First-principles data

optB88-vdW gives ordered Hg<sub>0.5</sub>Zn<sub>0.5</sub>S (Pna2<sub>1</sub>) (under biaxial strain of -1% in the (001) plane) a ΔE vs. the undeformed cell of 1.526 meV per atom and a mean in-plane stress (negative in compression) of -1.036 GPa.
PET-MAD-S 1.6+D3(BJ) (machine-learned potential) gives AlB2N3 (Imm2) (+1% biaxial strain in the (010) plane) a ΔE vs. the undeformed cell of 3.333 meV per atom and a mean in-plane stress (negative in compression) of 7.174 GPa.
PBEsol+D4 gives magnesium selenide (P4<sub>2</sub>/mnm) (under biaxial strain of +1.6% in the (100) plane) a ΔE vs. the undeformed cell of -1.796 meV per atom and a mean in-plane stress (negative in compression) of 0.005 GPa.
r2SCAN predicts that CaZnP (C2/m) (+1% uniaxial strain along [010]) has a ΔE vs. the undeformed cell of 0.522 meV per atom and a uniaxial stress (tension positive) of 0.780 GPa.
optB88-vdW predicts that GaSn<sub>2</sub>CuO<sub>4</sub> (C2/m) (uniaxial strain ε = +2% along [001]) has a ΔE vs. the undeformed cell of 2.577 meV per atom and a uniaxial stress (tension positive) of 2.755 GPa.
PBEsol gives In<sub>5</sub>As<sub>3</sub>SO<sub>2</sub> (Pmm2) (uniaxial strain ε = +0.8% along [100]) a ΔE vs. the undeformed cell of 0.366 meV per atom and a uniaxial stress (tension positive) of 0.563 GPa.
AM05 gives ordered Mg<sub>0.75</sub>Zn<sub>0.25</sub>Te (P-43m) (under biaxial strain of +4.5% in the (111) plane) a ΔE vs. the undeformed cell of 26.30 meV per atom and a mean in-plane stress (negative in compression) of 2.791 GPa.
PBEsol gives Ga<sub>2</sub>InAlAs<sub>3</sub>Sb (Amm2) (under biaxial strain of +1.5% in the (001) plane) a ΔE vs. the undeformed cell of 3.149 meV per atom and a mean in-plane stress (negative in compression) of 1.292 GPa.
r2SCAN predicts that B-ditantalum pentoxide (under biaxial strain of -1% in the (001) plane) has a ΔE vs. the undeformed cell of 2.228 meV per atom and a mean in-plane stress (negative in compression) of -3.012 GPa.
PET-OMAD-S+D3(BJ) (machine-learned potential) gives indium(II) oxide (I4/mmm) (under biaxial strain of +2% in the (001) plane) a ΔE vs. the undeformed cell of 7.078 meV per atom and a mean in-plane stress (negative in compression) of 3.080 GPa.
PET-MAD-S 1.6 (machine-learned potential) gives MoVSi<sub>3</sub>Ge (Cm) (under biaxial strain of +1.5% in the (100) plane) a ΔE vs. the undeformed cell of 6.820 meV per atom and a mean in-plane stress (negative in compression) of 5.442 GPa.
PBEsol predicts that rhombohedral barium bismuth oxide (uniaxial strain ε = +1.6% along [0001]) has a ΔE vs. the undeformed cell of 1.578 meV per atom and a uniaxial stress (tension positive) of 1.891 GPa.
PBEsol predicts that Cu<sub>5</sub>Ag (P4/mmm) (uniaxial strain ε = -0.75% along [110]) (remark: doubtful: the k-mesh, or the interpolation on it, may be too coarse) has a ΔE vs. the undeformed cell of 0.160 meV per atom and a uniaxial stress (tension positive) of -0.166 GPa.
r2SCAN gives tin(IV) oxide (Pbca) (under biaxial strain of +0.5% in the (001) plane) a ΔE vs. the undeformed cell of 0.641 meV per atom and a mean in-plane stress (negative in compression) of 1.842 GPa.
LDA predicts that YHBrI (P6<sub>3</sub>mc) (uniaxial strain ε = +1% along [0001]) has a ΔE vs. the undeformed cell of 0.146 meV per atom and a uniaxial stress (tension positive) of 0.286 GPa.
SevenNet-l3i5 (machine-learned potential) predicts that Sn2GeSi9 (P3m1) (+2.4% uniaxial strain along [0001]) has a ΔE vs. the undeformed cell of 4.014 meV per atom and a uniaxial stress (tension positive) of 2.315 GPa.
bond-order (force field) gives ZnTe (F-43m) (+0.5% uniaxial strain along [111]) a ΔE vs. the undeformed cell of 0.146 meV per atom and a uniaxial stress (tension positive) of 0.343 GPa.
PBEsol gives ilmenite-type cadmium metastannate (uniaxial strain ε = -0.75% along [11-20]) a ΔE vs. the undeformed cell of 0.377 meV per atom and a uniaxial stress (tension positive) of -1.229 GPa.
GFN1-xTB (tight binding) predicts that SnGe (P63mc) (+1% uniaxial strain along [0001], other dimensions held) has a ΔE vs. the undeformed cell of 1.055 meV per atom and a uniaxial stress (tension positive) of 1.116 GPa.
PBEsol gives Hg<sub>2</sub>Tl<sub>2</sub>RbCsS<sub>4</sub> (P2) (under biaxial strain of +1% in the (001) plane) a ΔE vs. the undeformed cell of 0.325 meV per atom and a mean in-plane stress (negative in compression) of 0.153 GPa.
PBEsol predicts that CsRb2MgBr5 (Immm) (+1.5% biaxial strain in the (100) plane) has a ΔE vs. the undeformed cell of 1.785 meV per atom and a mean in-plane stress (negative in compression) of 0.509 GPa.
PBEsol gives GaInCu<sub>2</sub>Se<sub>2</sub>S<sub>2</sub> (Fmm2) (uniaxial strain ε = -0.75% along [010]) a ΔE vs. the undeformed cell of 0.351 meV per atom and a uniaxial stress (tension positive) of -0.712 GPa.
LDA predicts that GST-124 (R3m) ([1-100]–[0001] shear strain: +2.25%) has a ΔE vs. the undeformed cell of 0.777 meV per atom and a shear stress σ<sub>s</sub> of 0.388 GPa.
PET-OMAD-S (machine-learned potential) predicts that AgPtCa<sub>6</sub> (Amm2) (uniaxial strain ε = +2.25% along [010]) has a ΔE vs. the undeformed cell of 1.220 meV per atom and a uniaxial stress (tension positive) of 0.567 GPa.